First-principles data

Q: What does PET-OMat-S+D3(BJ) (machine-learned potential) give for RbPN₂ [I4/mcm]?
A: The Hill shear modulus is 9.43 GPa, the Young's modulus (Voigt–Reuss–Hill average) is 24.30 GPa, the C11 is 48.20 GPa, the C12 is 10.41 GPa, the C13 is 12.01 GPa and the C33 is 20.49 GPa.

Q: What does MGGAC give for Cd2Zn4S2TeSe3 [C2]?
A: The hole effective mass mh* harmonically averaged over directions is 0.395 m0.

Q: What does HSE06+D3(BJ) give for Zr₂SiAsTe₂ [P-4m2] (on the lattice of Zr2GeAsTe2) (remark: without LO-TO splitting)?
A: The highest-frequency Γ mode without LO–TO splitting is 344 cm-1.

Task: estimate the PET-MAD-S 1.6 (machine-learned potential) result for AgCu₂I₄ [P-42m] (+2.4% biaxial strain in the (001) plane).
Answer: lowest q = 0 optical phonon frequency ν_opt (minus sign if imaginary) 41.58 cm-1

Task: estimate the TM result for Cs₃La₃Te₅S [Cm].
Answer: hole effective mass mh* harmonically averaged over directions 0.798 m0 and ΔH_mix relative to CsLaTe₂ (R3m) and CsLaS₂ (R3m) 9.308 meV/atom

Q: What does BEEF-vdW give for K₂PbHfTe₄ [P2/m] (at 2 GPa)?
A: The volume per atom is 34.4 Å³ per atom.

Task: estimate the mBEEF result for Y₂BiO₂ [I4/mmm] (+4.5% uniaxial strain along [100], other dimensions held) (remark: doubtful).
Answer: energy difference ΔE with respect to the unstrained lattice 14.72 meV/atom

Q: What does PBEsol give for IrCu [Pm-3m]?
A: The C44 is 160.0 GPa and the polycrystalline Poisson's ratio ν (Hill average) is 0.397.

Q: What does r2SCAN give for zinc-blende AlN (+3% biaxial strain in the (001) plane, other dimensions held)?
A: The mean distance to the closest neighbouring atom is 1.929 angstrom, the smallest first-neighbour distance of aluminum is 1.929 angstrom and the maximum first-shell bond length around aluminum is 1.929 angstrom.

Q: What does Stillinger-Weber (force field) give for Cd₃Zn₄Te₇ [R3m]?
A: The C44 is 16.87 GPa, the polycrystalline Poisson's ratio ν (Hill average) is 0.316, the speed of sound (longitudinal, polycrystalline) is 3.641 km/s, the polycrystalline shear wave velocity is 1.888 km/s and the θD from the mean sound velocity is 201.1 K.

Q: What does PET-OMAD-S+D3(BJ) (machine-learned potential) give for ordered InP₀.₈Sb₀.₂ [Cm] (+3% uniaxial strain along [100], other dimensions held)?
A: The energy difference ΔE with respect to the unstrained lattice is 7.786 meV/atom and the uniaxial stress σ (positive in tension) is 3.140 GPa.

Task: estimate the PBEsol result for W₂IrPt [I4/mmm].
Answer: room-temperature resistivity 14.1 μΩ cm

Task: estimate the r2SCAN-L result for Ti₃NbSi₈ [Cm] (remark: doubtful: it includes the strain energy of another functional's geometry).
Answer: ΔEf -0.42 eV atom⁻¹

Task: estimate the PBEsol result for ordered CaSe₀.₂₅S₀.₅Te₀.₂₅ [Pmmm] (remark: doubtful).
Answer: CBM effective mass 0.35 m0

Task: estimate the PBEsol result for HfGe [Cmcm] (remark: doubtful).
Answer: Fermi-surface average of vF 4.708 10⁵ m/s

Task: estimate the AM05 result for Ba₅In [P4/mmm] (-1.2% biaxial strain in the (100) plane).
Answer: near-Fermi-level density of states (DOS, window half-width ≈ 0.2 eV) 1.489 states/eV per atom

Q: What does MACE-MPA-0 (machine-learned potential) give for ordered Sr₁.₅Ca₀.₅SnO₄ [Pm]?
A: The polycrystalline shear wave velocity is 3.095 km/s and the θD from the mean sound velocity is 417.9 K.

Q: What does vdW-DF-C09 give for Nb₃Ge [Pm-3m]?
A: The near-Fermi-level density of states (DOS, window half-width ≈ 0.2 eV) is 1.053 states/eV per atom and the Fermi-surface average of vF is 3.556 10⁵ m/s.

Q: What does rMS-RPBEl give for Fr₂GeCl₄ [I4/mmm]?
A: The CBM effective mass is 0.31 m0.

Task: estimate the PBEsol result for Ta₂CrRu [P4/mmm].
Answer: lowest q = 0 optical phonon frequency ν_opt (minus sign if imaginary) 99.53 cm-1

Task: estimate the SevenNet-l3i5 (machine-learned potential) result for SiSe₂ [P6₃22].
Answer: lowest q = 0 optical phonon frequency ν_opt (minus sign if imaginary) -79.32 cm-1

Q: What does PET-OMat-S (machine-learned potential) give for MgVO3 [Cmcm] (+0.8% biaxial strain in the (100) plane)?
A: The lowest q = 0 optical phonon frequency ν_opt (minus sign if imaginary) is 97.80 cm-1.

Task: estimate the PBEsol result for Nb2ZrTiN4 [P3m1] (on the lattice of Hf2ZrTiN4).
Answer: near-Fermi-level density of states (DOS, window half-width ≈ 0.2 eV) 0.349 states/eV per atom

Task: estimate the MEAM (force field) result for Co₂Fe₃ [C2/m] (-2.4% biaxial strain in the (001) plane).
Answer: volume per atom 11.2 Å³ per atom

Task: estimate the PET-OMat-S (machine-learned potential) result for ScRhPtZn [F-43m].
Answer: volume per atom 15.6 Å³ per atom

Q: What does AM05 give for Ti₃NbIn₂ [P4/mmm] (at 10 GPa)?
A: The calculated bandgap energy is 0.00 eV.

Task: estimate the r2SCAN result for MAX-phase V₂GaN.
Answer: volume per atom 11.5 Å³ per atom

Task: estimate the PET-OMAD-S (machine-learned potential) result for GaAsO4 [C2221].
Answer: Hill shear modulus 18.04 GPa, Young's modulus (Voigt–Reuss–Hill average) 40.13 GPa, polycrystalline Poisson's ratio ν (Hill average) 0.112, speed of sound (longitudinal, polycrystalline) 3.281 km/s, polycrystalline shear wave velocity 2.168 km/s and θD from the mean sound velocity 286.1 K

Q: What does r2SCAN+SOC give for ZrTa2C [Cmmm] (+2% biaxial strain in the (001) plane)?
A: The near-Fermi-level density of states (DOS, window half-width ≈ 0.2 eV) is 0.591 states/eV per atom, the Fermi-surface average of vF is 3.481 10⁵ m/s, the energy difference ΔE with respect to the unstrained lattice is 17.13 meV/atom and the average of the two in-plane principal stresses (tension taken as positive) is 8.111 GPa.

Task: estimate the PBEsol result for Lu₂SiS [R-3m].
Answer: incompressibility 81 GPa

Task: estimate the HSE12 result for ZrNbSn₂Sb₂ [P4mm].
Answer: near-Fermi-level density of states (DOS, window half-width ≈ 0.2 eV) 0.222 states/eV per atom

Task: estimate the HSE06 result for Gd₂AsO₂ [I4/mmm].
Answer: lowest q = 0 optical phonon frequency ν_opt (minus sign if imaginary) 66.77 cm-1